Simulation summary

| crystal | functional | remark | energy barrier for migration along [1-10] of the pair formed by Mn on a Cu site and a Cu vacancy [eV] | energy barrier for migration along [11-1] of the pair formed by Mn on a Cu site and a Cu vacancy [eV] | Mn interstitial(cy) migration barrier along [1-10] [eV] | Mn interstitial(cy) migration barrier along [11-1] [eV] |
|---|---|---|---|---|---|---|
| Mn diffusion along the Σ3 (112)[1-10] symmetric tilt grain boundary in fcc Cu | RPBE | the same calculation in r2SCAN missed its lab check | 0.46 | 0.68 | 0.66 | 0.68 |